{"formula": "I41/amd Sn(101) on Fm-3m Rb2PtCl6(111)", "xc": "r2SCAN+rVV10", "remark": "this method failed a lab check: work of separation", "W_sep [J/m2]": 0.33}